According to r2SCAN ΔSCF on r2SCAN+rVV10 geometries, a surface As atom (bonded to H and 3 In; 0.4 Å below the adsorbate-free surface's top heavy atom) beside the adsorbed product of the step NH3 → NH2* + H* (NH3 dissociates at a bond to H) on clean InAs(110) (at a coverage of 0.64/nm²) (remark: its lab check passed, but had no case like this; its calibration, in a metal, may not carry over; the product may have lower forms) has an As 3d5/2 binding energy (referenced to the vacuum level of the adsorbate-free surface, calibrated to one measured line) of 45.93 eV.